Relaxed structures from a DFT study of N on O's site next to a vacancy of O in Si2N2O (Cmc21)

They can include metastable forms and reference structures, such as a clean host or a free molecule. Learned potentials proposed many of the starting structures, and made any amorphous part.

A periodic cell (N65O30Si64, charge +1), relaxed in HSE06:
159
Lattice="-4.4433 -8.2584 -9.7141 4.4433 8.2584 -9.7141 13.33 2.7528 0" pbc="T T T"
N 1.966 -0.681 -17.759
N 6.39 2.058 -17.753
N 11.381 2.063 -17.753
O 8.886 1.157 -17.25
O 13.339 3.878 -17.246
Si 1.591 0.815 -16.994
Si 7.322 0.812 -16.99
Si 10.45 0.817 -16.991
Si 11.79 3.529 -16.953
N 2.479 -2.073 -15.327
N 1.952 0.676 -15.326
N 6.948 0.674 -15.323
N 10.827 0.682 -15.322
N 2.492 3.427 -15.326
N 6.398 3.42 -15.313
N 11.364 3.428 -15.314
O 8.904 -1.16 -14.868
O -0.016 -1.136 -14.882
O 4.449 1.616 -14.83
O 8.879 4.367 -14.839
Si 1.551 -0.832 -14.571
Si 7.342 -0.838 -14.567
Si 10.461 -0.832 -14.575
Si 2.876 1.916 -14.57
Si 6.019 1.902 -14.555
Si 11.757 1.914 -14.563
Si 7.311 4.678 -14.567
Si 10.446 4.68 -14.567
N 2.459 -3.432 -12.903
N 6.422 -3.431 -12.903
N 1.834 -0.693 -12.892
N 7.05 -0.692 -12.889
N 10.82 -0.679 -12.898
N 2.496 2.068 -12.903
N 6.397 2.068 -12.894
N 11.411 2.071 -12.892
N 6.94 4.824 -12.902
N 10.815 4.822 -12.901
N 15.273 7.569 -12.901
O -0.02 -4.365 -12.37
N 4.441 -1.49 -12.352
O 8.909 1.205 -12.366
O 4.444 3.897 -12.399
O 13.313 3.964 -12.366
O 8.886 6.66 -12.39
Si 1.552 -4.686 -12.209
Si 2.894 -1.886 -12.187
Si 5.987 -1.886 -12.187
Si 1.55 0.835 -12.16
Si 7.342 0.832 -12.154
Si -1.596 -4.679 -12.145
Si 10.469 0.838 -12.142
Si 2.874 3.574 -12.15
Si 6.015 3.578 -12.145
Si 11.755 3.591 -12.141
Si 7.317 6.331 -12.145
Si 10.454 6.331 -12.143
N 1.921 -4.862 -10.497
N 6.963 -4.86 -10.498
N -1.954 -4.827 -10.469
N 2.379 -2.052 -10.483
N 6.502 -2.052 -10.483
N 1.939 0.718 -10.479
N 6.953 0.719 -10.475
N 10.853 0.681 -10.471
N 2.506 3.447 -10.474
N 11.364 3.439 -10.473
N 6.383 3.45 -10.472
N 6.944 6.189 -10.475
N 10.832 6.187 -10.473
N 11.383 8.932 -10.475
N 15.272 8.938 -10.474
O 8.882 4.363 -9.953
O 13.332 7.11 -9.958
O -0.013 -6.66 -9.943
O -0.017 -1.114 -9.913
O 8.902 -1.124 -9.916
O 4.445 1.613 -9.943
O 4.455 7.103 -9.941
Si 1.556 -6.391 -9.699
Si -1.589 -6.335 -9.712
Si 2.276 -3.474 -9.686
Si 6.606 -3.474 -9.687
Si 10.481 -0.815 -9.707
Si 1.54 -0.741 -9.707
Si 7.344 -0.744 -9.707
Si 2.878 1.944 -9.715
Si 6.013 1.947 -9.714
Si 11.732 1.944 -9.705
Si 7.313 4.683 -9.712
Si 10.451 4.683 -9.71
Si 6.033 7.426 -9.711
Si 11.761 7.418 -9.713
Si 14.902 7.424 -9.714
Si 16.217 10.128 -9.699
N -1.965 -6.184 -8.045
N 2.409 -3.436 -8.038
N 6.473 -3.435 -8.039
N 1.966 -0.656 -8.044
N 6.914 -0.66 -8.046
N 10.852 -0.673 -8.039
N 2.491 2.084 -8.042
N 6.394 2.085 -8.041
N 11.36 2.083 -8.036
N 6.94 4.832 -8.041
N 10.836 4.832 -8.042
N 11.383 7.576 -8.044
N 15.28 7.58 -8.043
O 4.439 -1.707 -7.559
O -0.01 -4.385 -7.535
O 8.881 1.13 -7.534
O 4.447 3.909 -7.529
O 13.326 3.89 -7.524
O 8.891 6.657 -7.515
Si -1.591 -4.684 -7.28
Si 2.858 -1.906 -7.283
Si 6.019 -1.907 -7.284
Si 7.309 0.846 -7.28
Si 10.455 0.83 -7.283
Si 1.57 0.85 -7.275
Si 2.879 3.587 -7.282
Si 6.019 3.593 -7.281
Si 11.748 3.588 -7.279
Si 7.321 6.332 -7.275
Si 10.462 6.334 -7.276
Si 1.538 -4.733 -7.239
N 2.486 -2.075 -5.622
N 6.388 -2.074 -5.622
N 1.95 0.683 -5.61
N 6.938 0.676 -5.614
N 10.828 0.673 -5.614
N 2.512 3.436 -5.609
N 6.396 3.433 -5.611
N 11.373 3.433 -5.61
N 10.851 6.185 -5.611
O 8.884 -1.156 -5.106
O -0.004 -1.148 -5.104
O 4.446 1.595 -5.099
O 8.885 4.357 -5.096
Si 1.566 -0.825 -4.859
Si 7.316 -0.831 -4.859
Si 10.456 -0.836 -4.859
Si 2.877 1.926 -4.857
Si 6.017 1.923 -4.87
Si 11.75 1.92 -4.872
Si 7.317 4.688 -4.849
Si 10.453 4.688 -4.849
N 1.953 -0.686 -3.191
N 6.939 -0.689 -3.189
N 2.493 2.07 -3.186
N 6.388 2.057 -3.192
N 11.38 2.056 -3.194
O 8.884 1.149 -2.661
O 13.343 3.886 -2.663
Si 11.771 3.57 -2.497
Si 1.586 0.818 -2.433
Si 7.313 0.816 -2.437
Si 10.456 0.815 -2.438
N 1.943 0.679 -0.757

A periodic cell (N65O30Si64, net moment 1 μB), relaxed in HSE06:
159
Lattice="-4.4433 -8.2584 -9.7141 4.4433 8.2584 -9.7141 13.33 2.7528 0" pbc="T T T"
N 1.964 -0.687 -17.761
N 6.383 2.075 -17.755
N 11.378 2.069 -17.76
O 13.337 3.886 -17.258
O 8.875 1.152 -17.216
Si 1.578 0.819 -17.008
Si 7.299 0.832 -16.991
Si 10.451 0.833 -16.995
Si 11.767 3.573 -17.005
N 2.509 -2.074 -15.327
N 1.937 0.668 -15.335
N 6.891 0.673 -15.326
N 10.83 0.682 -15.323
N 2.468 3.426 -15.322
N 6.41 3.419 -15.323
N 11.4 3.422 -15.334
O 0.004 -1.167 -14.861
O 8.876 -1.127 -14.811
O 4.397 1.632 -14.709
O 8.925 4.354 -14.686
Si 1.567 -0.841 -14.58
Si 7.3 -0.826 -14.567
Si 10.451 -0.825 -14.57
Si 5.989 1.922 -14.552
Si 11.772 1.913 -14.578
Si 2.803 1.92 -14.538
Si 7.331 4.658 -14.547
Si 10.52 4.664 -14.534
N 2.488 -3.424 -12.902
N 6.398 -3.429 -12.895
N 1.876 -0.679 -12.895
N 6.94 -0.678 -12.892
N 10.838 -0.673 -12.901
N 2.272 2.072 -12.9
N 6.406 2.069 -12.892
N 11.46 2.072 -12.893
N 6.879 4.82 -12.895
N 11.059 4.822 -12.899
N 15.267 7.591 -12.897
O -0.004 -4.355 -12.37
O 4.428 -1.593 -12.412
O 8.906 1.16 -12.395
O 4.386 3.781 -12.396
O 8.933 6.508 -12.411
Si 2.851 -1.905 -12.155
Si 10.483 0.847 -12.152
Si -1.578 -4.673 -12.142
Si 1.571 -4.669 -12.142
Si 6.001 -1.918 -12.146
Si 1.313 0.802 -12.124
Si 7.332 0.832 -12.141
Si 2.795 3.549 -12.146
Si 5.977 3.563 -12.139
Si 12.02 3.555 -12.124
Si 7.34 6.306 -12.144
Si 10.525 6.296 -12.147
N -1.963 -4.822 -10.471
N 1.952 -4.817 -10.471
N 6.959 -4.82 -10.469
N 2.541 -2.073 -10.468
N 6.369 -2.068 -10.471
N 1.899 0.702 -10.475
N 6.938 0.685 -10.469
N 10.8 0.678 -10.466
N 2.467 3.439 -10.466
N 6.372 3.437 -10.467
N 11.434 3.456 -10.476
N 6.967 6.183 -10.47
N 10.848 6.191 -10.466
N 11.372 8.948 -10.468
N 15.283 8.947 -10.47
N 0.004 -1.07 -10.158
O -0.003 -6.634 -9.959
O 4.422 1.601 -9.961
O 8.904 4.337 -9.954
O 4.457 7.103 -9.952
O 13.324 7.134 -9.955
O 4.457 -3.931 -9.939
O 8.868 -1.163 -9.946
Si -1.576 -6.328 -9.714
Si 1.569 -6.323 -9.713
Si 2.89 -3.588 -9.711
Si 6.026 -3.584 -9.713
Si 1.623 -0.826 -9.72
Si 7.298 -0.828 -9.713
Si 10.438 -0.834 -9.71
Si 2.848 1.932 -9.723
Si 5.998 1.922 -9.717
Si 11.715 1.928 -9.722
Si 7.327 4.666 -9.717
Si 10.478 4.68 -9.723
Si 6.032 7.423 -9.719
Si 11.752 7.445 -9.709
Si 14.897 7.445 -9.709
Si 16.214 10.183 -9.715
N -1.947 -6.187 -8.041
N 2.496 -3.438 -8.041
N 6.409 -3.436 -8.043
N 1.984 -0.684 -8.042
N 6.926 -0.682 -8.04
N 10.83 -0.684 -8.04
N 2.487 2.075 -8.045
N 6.379 2.07 -8.045
N 11.353 2.074 -8.046
N 6.941 4.819 -8.046
N 10.85 4.826 -8.046
N 11.378 7.582 -8.038
N 15.272 7.583 -8.038
O -0.003 -4.356 -7.498
O 4.455 -1.631 -7.515
O 8.875 1.138 -7.512
O 4.437 3.901 -7.519
O 13.336 3.868 -7.522
O 8.894 6.64 -7.529
Si -1.58 -4.68 -7.276
Si 1.573 -4.677 -7.277
Si 2.884 -1.937 -7.278
Si 6.027 -1.937 -7.276
Si 1.583 0.818 -7.286
Si 7.3 0.826 -7.285
Si 10.45 0.825 -7.282
Si 2.862 3.582 -7.286
Si 6.012 3.58 -7.288
Si 11.759 3.574 -7.288
Si 7.323 6.326 -7.288
Si 10.467 6.328 -7.285
N 2.513 -2.092 -5.606
N 6.406 -2.084 -5.604
N 1.961 0.67 -5.613
N 6.92 0.68 -5.614
N 10.849 0.681 -5.615
N 2.477 3.431 -5.615
N 6.397 3.435 -5.617
N 11.391 3.43 -5.613
N 10.838 6.179 -5.612
O 0.018 -1.151 -5.07
O 8.881 -1.126 -5.097
O 4.439 1.622 -5.095
O 8.893 4.349 -5.087
Si 1.598 -0.84 -4.85
Si 7.308 -0.822 -4.854
Si 10.454 -0.82 -4.856
Si 2.865 1.928 -4.858
Si 6.012 1.932 -4.856
Si 11.771 1.923 -4.853
Si 7.32 4.675 -4.856
Si 10.466 4.671 -4.854
N 2.006 -0.681 -3.184
N 6.935 -0.667 -3.182
N 2.492 2.078 -3.185
N 6.391 2.082 -3.185
N 11.379 2.078 -3.185
O 8.883 1.161 -2.655
O 13.344 3.873 -2.679
Si 1.59 0.82 -2.43
Si 7.309 0.839 -2.424
Si 10.456 0.839 -2.426
Si 11.767 3.583 -2.43
N 1.958 0.677 -0.756

A periodic cell (N65O30Si64, charge -1), relaxed in HSE06:
159
Lattice="-4.4433 -8.2584 -9.7141 4.4433 8.2584 -9.7141 13.33 2.7528 0" pbc="T T T"
N 1.967 -0.687 -17.763
N 6.383 2.076 -17.756
N 11.374 2.067 -17.762
O 13.336 3.878 -17.259
O 8.873 1.145 -17.213
Si 1.579 0.819 -17.009
Si 7.294 0.831 -16.993
Si 10.451 0.828 -16.995
Si 11.764 3.571 -17.005
N 2.504 -2.075 -15.328
N 1.936 0.665 -15.338
N 6.884 0.673 -15.328
N 10.833 0.682 -15.326
N 2.458 3.424 -15.324
N 6.413 3.419 -15.325
N 11.398 3.42 -15.335
O 0.003 -1.164 -14.854
O 8.875 -1.121 -14.817
O 4.39 1.638 -14.712
O 8.927 4.353 -14.678
Si 1.568 -0.841 -14.571
Si 7.3 -0.826 -14.57
Si 10.451 -0.82 -14.565
Si 5.983 1.924 -14.554
Si 11.769 1.913 -14.569
Si 7.332 4.66 -14.55
Si 2.793 1.919 -14.534
Si 10.525 4.661 -14.526
N 2.489 -3.419 -12.897
N 6.405 -3.433 -12.898
N 1.889 -0.68 -12.894
N 6.942 -0.682 -12.894
N 10.831 -0.666 -12.897
N 2.262 2.066 -12.898
N 6.391 2.066 -12.892
N 11.445 2.072 -12.893
N 6.874 4.817 -12.896
N 11.071 4.819 -12.896
N 15.265 7.586 -12.897
O 4.439 -1.598 -12.459
O -0.006 -4.37 -12.388
O 8.89 1.165 -12.441
O 4.379 3.783 -12.392
O 8.935 6.499 -12.409
Si 5.999 -1.922 -12.153
Si -1.581 -4.661 -12.14
Si 1.569 -4.659 -12.138
Si 2.865 -1.897 -12.136
Si 1.309 0.784 -12.097
Si 7.329 0.831 -12.148
Si 10.464 0.857 -12.134
Si 2.787 3.537 -12.143
Si 12.025 3.537 -12.098
Si 5.971 3.561 -12.139
Si 7.342 6.303 -12.146
Si 10.531 6.285 -12.143
N -1.971 -4.812 -10.472
N 1.955 -4.809 -10.471
N 6.962 -4.822 -10.47
N 6.355 -2.071 -10.474
N 2.622 -2.042 -10.453
N 1.899 0.684 -10.468
N 6.943 0.681 -10.472
N 10.713 0.71 -10.452
N 2.464 3.427 -10.463
N 6.373 3.436 -10.469
N 11.436 3.438 -10.469
N 6.965 6.183 -10.472
N 10.85 6.182 -10.462
N 11.364 8.947 -10.466
N 15.289 8.941 -10.47
N 0.003 -1.319 -10.089
O -0.006 -6.623 -9.958
O 4.427 1.604 -9.959
O 8.901 4.341 -9.952
O 13.323 7.142 -9.954
O 4.459 -3.967 -9.926
O 8.858 -1.199 -9.935
O 4.459 7.104 -9.95
Si -1.581 -6.314 -9.717
Si 1.569 -6.312 -9.716
Si 2.894 -3.566 -9.718
Si 6.019 -3.59 -9.714
Si 1.517 -0.875 -9.73
Si 7.295 -0.836 -9.714
Si 10.426 -0.811 -9.718
Si 2.839 1.901 -9.728
Si 6 1.919 -9.717
Si 11.819 1.878 -9.733
Si 7.329 4.664 -9.718
Si 10.489 4.65 -9.728
Si 6.035 7.426 -9.72
Si 11.746 7.44 -9.71
Si 14.899 7.436 -9.71
Si 16.213 10.181 -9.716
N -1.952 -6.185 -8.043
N 2.499 -3.439 -8.042
N 6.412 -3.435 -8.044
N 1.973 -0.683 -8.041
N 6.919 -0.681 -8.04
N 10.82 -0.684 -8.041
N 2.492 2.07 -8.044
N 6.384 2.07 -8.044
N 11.362 2.074 -8.046
N 6.938 4.819 -8.047
N 10.846 4.82 -8.047
N 11.374 7.58 -8.038
N 15.274 7.58 -8.039
O -0.006 -4.369 -7.484
O 4.452 -1.635 -7.507
O 8.875 1.135 -7.5
O 4.438 3.901 -7.512
O 13.336 3.895 -7.501
O 8.893 6.639 -7.524
Si -1.587 -4.675 -7.279
Si 1.574 -4.671 -7.281
Si 2.87 -1.927 -7.289
Si 6.022 -1.938 -7.274
Si 1.58 0.809 -7.294
Si 7.302 0.824 -7.284
Si 10.461 0.835 -7.293
Si 2.861 3.573 -7.288
Si 6.013 3.58 -7.286
Si 11.762 3.562 -7.297
Si 7.322 6.325 -7.287
Si 10.467 6.319 -7.29
N 2.514 -2.093 -5.607
N 6.406 -2.087 -5.603
N 1.963 0.671 -5.612
N 6.913 0.679 -5.612
N 10.849 0.679 -5.616
N 2.475 3.434 -5.615
N 6.401 3.436 -5.615
N 11.39 3.427 -5.613
N 10.84 6.177 -5.614
O 0.02 -1.152 -5.059
O 8.876 -1.123 -5.092
O 4.438 1.629 -5.089
O 8.893 4.352 -5.085
Si 1.601 -0.838 -4.854
Si 7.302 -0.822 -4.852
Si 10.451 -0.819 -4.858
Si 2.861 1.93 -4.857
Si 6.012 1.935 -4.852
Si 11.77 1.921 -4.858
Si 10.469 4.668 -4.857
Si 7.32 4.68 -4.848
N 2.013 -0.68 -3.184
N 6.929 -0.667 -3.179
N 2.486 2.084 -3.185
N 6.395 2.087 -3.183
N 11.376 2.073 -3.186
O 13.346 3.864 -2.679
O 8.881 1.156 -2.648
Si 1.594 0.821 -2.432
Si 7.305 0.839 -2.422
Si 10.457 0.833 -2.426
Si 11.768 3.578 -2.431
N 1.96 0.68 -0.757

A periodic cell (N65O30Si64, charge +1), relaxed in DD-r2SCAN (31.1% exact exchange):
159
Lattice="-4.4162 -8.2106 -9.6588 4.4162 8.2106 -9.6588 13.2486 2.7369 0" pbc="T T T"
N 1.948 -0.68 -17.656
N 6.347 2.043 -17.65
N 11.317 2.048 -17.65
O 8.832 1.15 -17.155
O 13.257 3.857 -17.151
Si 1.58 0.81 -16.897
Si 7.278 0.806 -16.893
Si 10.387 0.811 -16.894
Si 11.718 3.509 -16.857
N 2.468 -2.06 -15.238
N 1.935 0.673 -15.238
N 6.912 0.67 -15.234
N 10.756 0.678 -15.233
N 2.483 3.408 -15.238
N 6.354 3.4 -15.224
N 11.3 3.409 -15.225
O 8.852 -1.157 -14.787
O -0.016 -1.132 -14.802
O 8.825 4.339 -14.759
O 4.422 1.603 -14.75
Si 1.54 -0.829 -14.489
Si 7.3 -0.836 -14.484
Si 10.397 -0.83 -14.492
Si 2.86 1.902 -14.487
Si 5.982 1.888 -14.472
Si 11.686 1.902 -14.481
Si 7.267 4.649 -14.484
Si 10.381 4.651 -14.484
N 2.45 -3.414 -12.828
N 6.377 -3.414 -12.828
N 1.814 -0.692 -12.817
N 7.016 -0.692 -12.813
N 10.75 -0.678 -12.823
N 2.487 2.052 -12.829
N 6.354 2.052 -12.82
N 11.349 2.055 -12.817
N 6.903 4.793 -12.826
N 10.743 4.791 -12.826
N 15.176 7.522 -12.826
O -0.018 -4.339 -12.301
N 4.414 -1.472 -12.29
O 8.856 1.2 -12.299
O 4.418 3.875 -12.332
O 13.232 3.945 -12.299
O 8.831 6.623 -12.323
Si -1.584 -4.653 -12.075
Si 1.545 -4.66 -12.138
Si 2.877 -1.873 -12.118
Si 5.951 -1.873 -12.117
Si 1.54 0.83 -12.091
Si 7.3 0.828 -12.085
Si 10.406 0.833 -12.072
Si 2.859 3.553 -12.081
Si 5.978 3.557 -12.076
Si 11.684 3.571 -12.071
Si 7.273 6.294 -12.076
Si 10.389 6.294 -12.074
N -1.936 -4.798 -10.407
N 1.909 -4.833 -10.435
N 6.922 -4.831 -10.436
N 2.372 -2.041 -10.421
N 6.456 -2.04 -10.421
N 1.923 0.715 -10.418
N 6.917 0.716 -10.414
N 10.782 0.678 -10.41
N 2.497 3.427 -10.413
N 6.339 3.431 -10.41
N 11.3 3.42 -10.411
N 6.907 6.155 -10.413
N 10.761 6.152 -10.412
N 11.319 8.88 -10.414
N 15.174 8.886 -10.413
O -0.011 -6.623 -9.891
O -0.015 -1.112 -9.86
O 8.847 -1.122 -9.862
O 4.419 1.599 -9.889
O 8.828 4.334 -9.9
O 4.427 7.061 -9.889
O 13.251 7.064 -9.905
Si -1.577 -6.3 -9.657
Si 10.417 -0.813 -9.652
Si 1.531 -0.738 -9.652
Si 7.3 -0.742 -9.652
Si 2.862 1.93 -9.66
Si 5.976 1.934 -9.659
Si 7.269 4.654 -9.657
Si 10.386 4.653 -9.655
Si 5.995 7.381 -9.656
Si 11.69 7.372 -9.658
Si 14.811 7.378 -9.658
Si 1.548 -6.356 -9.644
Si 2.27 -3.456 -9.63
Si 6.558 -3.456 -9.631
Si 11.663 1.931 -9.65
Si 16.117 10.068 -9.644
N -1.947 -6.152 -7.997
N 2.401 -3.419 -7.991
N 6.427 -3.418 -7.992
N 1.949 -0.656 -7.997
N 6.877 -0.66 -7.999
N 10.781 -0.672 -7.991
N 2.481 2.069 -7.995
N 6.351 2.069 -7.994
N 11.297 2.067 -7.988
N 6.903 4.801 -7.994
N 10.765 4.8 -7.994
N 11.319 7.529 -7.997
N 15.183 7.533 -7.995
O -0.009 -4.358 -7.496
O 4.412 -1.691 -7.513
O 8.828 1.123 -7.495
O 4.421 3.887 -7.49
O 13.245 3.869 -7.485
O 8.837 6.62 -7.474
Si -1.579 -4.658 -7.238
Si 1.529 -4.707 -7.198
Si 2.842 -1.896 -7.24
Si 5.982 -1.897 -7.241
Si 1.559 0.845 -7.234
Si 7.266 0.841 -7.238
Si 10.391 0.824 -7.241
Si 2.863 3.565 -7.241
Si 5.982 3.571 -7.24
Si 11.677 3.566 -7.237
Si 7.277 6.296 -7.234
Si 10.397 6.297 -7.234
N 2.475 -2.062 -5.588
N 6.345 -2.062 -5.588
N 1.933 0.68 -5.576
N 6.902 0.672 -5.58
N 10.757 0.67 -5.58
N 2.503 3.417 -5.575
N 6.352 3.414 -5.577
N 11.308 3.414 -5.576
N 10.781 6.15 -5.578
O 8.831 -1.153 -5.08
O -0.004 -1.144 -5.079
O 4.419 1.582 -5.073
O 8.83 4.33 -5.071
Si 1.555 -0.822 -4.831
Si 7.274 -0.829 -4.832
Si 10.392 -0.834 -4.831
Si 2.861 1.913 -4.829
Si 5.98 1.909 -4.842
Si 11.679 1.907 -4.844
Si 7.273 4.66 -4.822
Si 10.388 4.66 -4.822
N 1.935 -0.685 -3.171
N 6.902 -0.689 -3.169
N 6.345 2.042 -3.172
N 11.315 2.041 -3.174
N 2.483 2.055 -3.166
O 8.831 1.142 -2.65
O 13.26 3.865 -2.649
Si 11.697 3.549 -2.482
Si 1.575 0.813 -2.419
Si 7.27 0.81 -2.423
Si 10.392 0.809 -2.424
N 1.927 0.676 -0.751

A periodic cell (N65O30Si64, net moment 1 μB), relaxed in DD-r2SCAN (31.1% exact exchange):
159
Lattice="-4.4162 -8.2106 -9.6588 4.4162 8.2106 -9.6588 13.2486 2.7369 0" pbc="T T T"
N 1.948 -0.683 -17.661
N 6.338 2.064 -17.654
N 11.314 2.056 -17.659
O 13.256 3.867 -17.166
O 8.82 1.15 -17.124
Si 1.568 0.817 -16.914
Si 7.254 0.83 -16.896
Si 10.385 0.831 -16.901
Si 11.696 3.554 -16.911
N 2.5 -2.058 -15.24
N 1.919 0.667 -15.249
N 6.853 0.673 -15.24
N 10.758 0.683 -15.237
N 2.457 3.411 -15.236
N 6.365 3.403 -15.237
N 11.336 3.406 -15.247
O 0.004 -1.163 -14.781
O 8.821 -1.12 -14.733
O 4.369 1.623 -14.63
O 8.871 4.328 -14.605
Si 1.557 -0.836 -14.499
Si 7.256 -0.82 -14.487
Si 10.385 -0.818 -14.489
Si 2.785 1.91 -14.458
Si 5.951 1.912 -14.471
Si 11.701 1.902 -14.497
Si 7.286 4.632 -14.466
Si 10.455 4.638 -14.454
N 2.477 -3.404 -12.829
N 6.355 -3.409 -12.822
N 1.86 -0.675 -12.822
N 6.902 -0.674 -12.819
N 10.765 -0.668 -12.828
N 2.26 2.061 -12.827
N 6.36 2.057 -12.819
N 11.394 2.061 -12.82
N 6.839 4.792 -12.822
N 10.989 4.796 -12.826
N 15.168 7.548 -12.824
O 4.402 -1.579 -12.352
O -0.005 -4.324 -12.304
O 8.85 1.159 -12.333
O 4.357 3.761 -12.331
O 8.878 6.471 -12.348
Si -1.569 -4.642 -12.075
Si 1.56 -4.638 -12.075
Si 2.837 -1.891 -12.088
Si 5.964 -1.905 -12.08
Si 1.305 0.801 -12.057
Si 7.288 0.83 -12.075
Si 10.416 0.846 -12.085
Si 2.777 3.531 -12.079
Si 5.938 3.544 -12.072
Si 11.947 3.539 -12.057
Si 7.296 6.271 -12.077
Si 10.461 6.263 -12.08
N -1.947 -4.789 -10.412
N 1.935 -4.784 -10.411
N 6.923 -4.789 -10.41
N 2.537 -2.056 -10.408
N 6.323 -2.053 -10.412
N 1.877 0.701 -10.414
N 6.9 0.685 -10.41
N 10.722 0.679 -10.407
N 2.455 3.422 -10.407
N 6.327 3.42 -10.408
N 11.374 3.439 -10.415
N 6.931 6.151 -10.411
N 10.776 6.159 -10.407
N 11.307 8.901 -10.408
N 15.185 8.899 -10.41
N 0.004 -1.087 -10.091
O -0.004 -6.594 -9.909
O 4.431 -3.913 -9.887
O 8.811 -1.16 -9.895
O 4.394 1.591 -9.911
O 8.85 4.309 -9.904
O 4.43 7.06 -9.901
O 13.242 7.093 -9.906
Si -1.567 -6.289 -9.662
Si 1.558 -6.284 -9.661
Si 2.875 -3.567 -9.658
Si 5.989 -3.563 -9.66
Si 1.618 -0.822 -9.665
Si 7.252 -0.823 -9.66
Si 10.37 -0.828 -9.658
Si 2.829 1.92 -9.67
Si 5.959 1.912 -9.664
Si 11.639 1.916 -9.667
Si 7.283 4.639 -9.664
Si 10.415 4.652 -9.67
Si 5.995 7.381 -9.666
Si 11.68 7.403 -9.656
Si 14.804 7.403 -9.656
Si 16.116 10.125 -9.662
N -1.93 -6.151 -7.996
N 2.486 -3.418 -7.996
N 6.366 -3.416 -7.998
N 1.971 -0.679 -7.996
N 6.888 -0.678 -7.995
N 10.756 -0.679 -7.995
N 2.476 2.063 -7.999
N 6.333 2.057 -7.999
N 11.284 2.063 -8
N 6.905 4.79 -8.001
N 10.78 4.798 -8.001
N 11.313 7.539 -7.993
N 15.172 7.539 -7.993
O -0.004 -4.325 -7.461
O 4.429 -1.619 -7.478
O 8.818 1.136 -7.473
O 13.255 3.846 -7.486
O 4.409 3.884 -7.481
O 8.84 6.606 -7.492
Si -1.57 -4.65 -7.237
Si 1.562 -4.647 -7.238
Si 2.868 -1.924 -7.237
Si 5.991 -1.924 -7.236
Si 1.573 0.816 -7.246
Si 7.254 0.824 -7.246
Si 10.382 0.823 -7.241
Si 2.845 3.564 -7.247
Si 5.973 3.563 -7.249
Si 11.687 3.556 -7.249
Si 7.279 6.292 -7.249
Si 10.402 6.294 -7.246
N 2.504 -2.077 -5.574
N 6.362 -2.069 -5.573
N 1.944 0.67 -5.581
N 6.881 0.68 -5.582
N 10.777 0.681 -5.583
N 2.466 3.416 -5.584
N 6.352 3.419 -5.586
N 11.327 3.414 -5.581
N 10.766 6.147 -5.581
O 8.826 -1.12 -5.073
O 4.411 1.613 -5.071
O 8.838 4.322 -5.063
O 0.019 -1.146 -5.046
Si 1.588 -0.834 -4.824
Si 7.263 -0.815 -4.829
Si 10.388 -0.813 -4.83
Si 2.848 1.919 -4.832
Si 5.974 1.922 -4.831
Si 11.7 1.913 -4.828
Si 7.276 4.649 -4.83
Si 10.401 4.645 -4.828
N 1.99 -0.676 -3.166
N 6.897 -0.662 -3.164
N 2.481 2.067 -3.167
N 6.346 2.071 -3.167
N 11.314 2.066 -3.168
O 13.263 3.854 -2.671
O 8.827 1.159 -2.645
Si 1.58 0.818 -2.418
Si 7.265 0.838 -2.413
Si 10.391 0.837 -2.414
Si 11.697 3.565 -2.418
N 1.94 0.677 -0.752
